Within SCAN+rVV10, a (001) film of Pd4Ni (about 9 Å thick ({100} on the underlying cubic axes), with Li for the outermost Pd) is found to have an average DOS within approximately ±0.2 eV of the Fermi level of 0.512 states/eV per atom, a spin polarisation near the Fermi level of -33.20 % and a maximum atom-resolved spin moment of 0.931 μB.
The (0001) surface of hcp Ca (P63/mmc) (19.2 Å film) was studied in GGA-PBEsol, where its surface energy σ equals 0.52 J m⁻².
Within GGA-PBEsol, RhNi4Cu4 (I4/mmm) is found to have a total magnetic moment per atom of 0.07 μB/atom.
Within HSE06+D3(BJ), Br replacing Se (BrSe) (site 2 of 4) in ordered In0.5Ga0.5Se (#187) (1 in 24) (remark: doubtful: it includes the strain energy of another functional's geometry) is found to have an energy of substitution of 1.30 eV.
Al replacing Ge (AlGe) (site 2 of 2) in Mg3In2Ge3N8 (#81) (1 in 6) was studied in GGA-PBEsol, where its net μ_spin per cell equals 1 μB and its maximum atom-resolved spin moment equals 0.092 μB.
Within r²SCAN, a neutral Cs vacancy (VCs) (next to 6 H) in Cs3H2Br (#164) (24-atom cell, from the pure elements) is found to have an energy of formation of 3.19 eV.
Ge replacing Bi (GeBi) in Ba2SrNBi (#10) (1 in 6) was studied in PBE0 (remark: doubtful), where its calculated widest gap in the density of states around E_F equals 0.493 eV and its calculated energy gap between occupied and unoccupied states equals 0.493 eV.
The (100) surface of Rh-In compound Rh3In (#59) (6.8 Å film) was studied in HSE12 (remark: doubtful: it includes the strain energy of another functional's geometry), where its surface energy σ equals 1.57 J m⁻².
Within r²SCAN+D3(BJ), a sheet of Sc2STe2 (Cm) (2 layers) is found to have a ⟨d_NN⟩ of 2.711 Å, a z_max − z_min of the atomic positions of 17.17 Å and an avg. interlayer spacing of 9.915 Å.
Within r²SCAN, the (110) surface of Fe2AlSi (P4/mmm) (15.7 Å film) is found to have a calculated electronic band gap of 0.00 eV.
The (110) surface of Pd8Si2S (#12) (11.5 Å film) was studied in GGA-PBEsol, where its average DOS within approximately ±0.2 eV of the Fermi level equals 0.494 states/eV per atom.
A (100) film of Sc2AlN3 (about 11 Å thick ({211} on the underlying cubic axes), with In for the outermost Sc) was studied in DFT-LDA, where its WF equals 5.32 eV.
Cl replacing O (ClO) (next to 3 Cd and 1 Zn) in ordered Cd0.5Zn0.5O (#160) (1 in 16) was studied in HSE (remark: doubtful: it includes the strain energy of another functional's geometry), where its energy of substitution equals 1.52 eV.
The (110) surface of niobium germanide Nb8Ge (#69) (8.3 Å film) was studied in HISS (remark: doubtful: it includes the strain energy of another functional's geometry), where its surface energy σ equals 2.40 J m⁻².
Sr2Ca6Si3Ge (#6) was studied in GGA-PBEsol, where its ΔH_mix relative to SrCa3Ge2 (Pmc21) and SrCa3Si2 (Pmc21) equals -0.184 meV atom⁻¹.
The (001) surface of calcium diselenite (#15) (5.4 Å film) was studied in BEEF-vdW, where its E_vac − E_CBM equals 2.79 eV.
A neutral Ge vacancy (VGe) in barium indium gold germanide BaInAuGe2 (#107) (25-atom cell) was studied in r²SCAN, where its average DOS within approximately ±0.4 eV of the Fermi level equals 0.393 states/eV per atom.
Within r²SCAN+rVV10, the (001) surface of ε-FeSi-type nickel monosilicide (6.7 Å film) is found to have a calculated electronic band gap of 0.00 eV. In the lab, bulk NiSi (Pnma) shows a band gap of 0 eV (metallic, no gap).
Within GGA-PBEsol, the (010) surface of yttrium copper germanide Y2CuGe6 (#38) (4.0 Å film) is found to have an average DOS within approximately ±0.2 eV of the Fermi level of 0.489 states/eV per atom.
Within GGA-PBEsol, the Sc-Ru-Pd compound Sc2RuPd (#123) is found to have a volume of 16.5 Å3/atom.
the Ca-Cu-Pt-Au compound Ca6CuPtAu (#149) was studied in r²SCAN, where its ρ equals 3.914 g cm⁻³, its ⟨d_NN⟩ equals 2.859 Å, its lattice parameter a equals 7.125 Å, its cell parameter along the c axis equals 6.718 Å, its average nearest-neighbor distance around Pt (CN = 6) equals 2.838 Å and its average nearest-neighbor distance around Cu (CN = 6) equals 2.903 Å.
Within HSEsol, In replacing Ir (InIr) in D019 WIr3 (#194) (1 in 18) is found to have an average DOS within approximately ±0.4 eV of the Fermi level of 0.433 states/eV per atom.
Within WC, the calcium platinum zinc silicide Ca2Pt4ZnSi3 (#115) is found to have an average DOS within approximately ±0.4 eV of the Fermi level of 0.511 states/eV per atom.
Within GGA-PBEsol, Cr replacing Sn (CrSn) in silver zinc tin sulfide (#121) (1 in 4) is found to have a net μ_spin per cell of 1.928 μB and a maximum atom-resolved spin moment of 1.918 μB.